| Formula | Space group | System | Theory | Remark | S at carrier concentration 1e+20 cm⁻³ and T = 600 K [μV/K] | S at carrier concentration 1e+21 cm⁻³ and T = 600 K [μV/K] |
|---|---|---|---|---|---|---|
| BaAl2Si2 | Cmcm | holes | r2SCAN with spin–orbit coupling | The undoped crystal's own electrons and holes change the coefficient by 10 μV/K or more up to 10²¹ per cm³ at 300 K, up to 10²¹ at 600 K and up to 10²¹ at 900 K, and the second set's often at heavier doping and lower temperature too. Those values, of which some even have their sign reversed, hang on the overlap, and on giving electrons and holes the same relaxation time. r2SCAN can close a real gap | -5 | 9 |